DFT results

## non-crystalline HfO2 with 6.7 surface OH groups per square nanometer, reaction O-H* + HfCl4 → O-HfCl3* + HCl at a full inhibitor layer of benzoic acid (bound by PhCOOH + OH* → C7H5O2* + H2O; 5.0 per nm²), less one molecule per cell,, A = 1.19 nm², P = 10 Pa
transition-state theory on ωB97M-V//r²SCAN+rVV10 results
remark: not checked against measurements; a higher saddle may lie on the way; a surface atom is drawn up, over an unknown barrier; an unconfirmed saddle; one patch of a glass that a learned potential made; the inhibitors move aside, over an unknown barrier; with estimated vibrations
Arrhenius activation energy of the reaction from the adsorbed state at 250 °C: 0.55 eV
log10 of the rate constant from the adsorbed state in s⁻¹ at 250 °C: 6.8
base-10 logarithm of the reactive sticking coefficient, 250 °C: -4.4